Simulation summary

formula; system; functional; remark; BE(O 1s) relative to E_vac of the surface prior to adsorption (single-line experimental calibration) [eV]; O 1s relative binding energy (substrate line set to zero) [eV]
HfO₂(-111) (monoclinic, clean surface); "O atom (in C2F3O2; bonded to C, and to Hf of the surface; one of 2 alike) of reacted CF3COOH (split into C2F3O2 (on Hf) and H (on O)), coverage = 0.76/nm2"; HSE06 ΔSCF on r2SCAN+rVV10 geometries; "its lab check passed, but had no case like this; other products may be lower"; 537.70; 2.22
hydroxylated α-cristobalite SiO₂(101) (single silanols, 4.9 OH/nm²); "O atom (in C6H13O3V; bonded to V) of the adsorbed product of the step O-VO(OiPr)2* + H → O-VO(OiPr)(OCMe2)* + H2 (earlier: VO(OiPr)3 binds at O-H and loses OiPr as iPrOH), coverage = 0.61/nm2"; HSE06 ΔSCF on r2SCAN+rVV10 geometries; "its lab check passed, but had no case like this; the product may have lower forms"; 535.75; -2.20